Computed values

When W on Si's site in Ni2Si in Pnma is calculated with GGA-PBEsol (remark: not checked against measurements), the defect formation energy relative to the lowest-energy W site at the Ni-rich limit where a native defect becomes spontaneous is 0.00 eV, the defect formation energy relative to the lowest-energy W site at the Si-rich limit where a native defect becomes spontaneous is 2.91 eV and the formation energy relative to the most stable W site, at the midpoint of the chemical potential range is 1.28 eV.
We ran RPBE on the point defect W_Cu in CuAl in C2/m, #12 (the 4i Cu site whose nearest neighbor is Al at 2.38 Å, cell with β = 125°) (remark: not checked against measurements) and found that its defect formation energy relative to the lowest-energy W site at the Cu-rich limit where a native defect becomes spontaneous is 0.21 eV, its defect formation energy relative to the lowest-energy W site at the Al-rich limit where a native defect becomes spontaneous is 0.21 eV and its formation energy relative to the most stable W site, at the midpoint of the chemical potential range is 0.21 eV.